Calculated properties

Na3InI3Cl3 (P1); DFT (PBEsol); bulk modulus: 18 GPa
Ta2NbRu (Fm-3m); DFT (PBEsol); bulk modulus: 240 GPa
PdPtNi₈ (P4/m, tetragonal); EAM (force field); bulk modulus: 189 GPa
YScF₆ (Fm3̄m, cubic); SevenNet-0 (machine-learned potential); bulk modulus: 84 GPa
ScZr₂Al (P4/mmm, tetragonal); SevenNet-l3i5 (machine-learned potential); bulk modulus: 86 GPa
ScAgS₂ (P3m1, trigonal); DFT (PBEsol); bulk modulus: 80 GPa
Sr₂AuO₂F (R3̄m, rhombohedral); DFT (PBEsol); bulk modulus: 57 GPa
Cd₃ZnSe₄ (P4̄m2, tetragonal); PET-MAD-S 1.6 (machine-learned potential); bulk modulus: 51 GPa
TiV₅ (C2/m, monoclinic); MACE-MPA-0 (machine-learned potential); bulk modulus: 136 GPa
Zn₄Hg₂Se₂TeS₃ (C2, monoclinic); SevenNet-0 (machine-learned potential); bulk modulus: 51 GPa
Sn₄Te₅ (I4/m, tetragonal); HSE06 hybrid DFT; bulk modulus: 34 GPa
SrPt₃Si₂ (P6/mmm, hexagonal); SevenNet-0 (machine-learned potential); bulk modulus: 138 GPa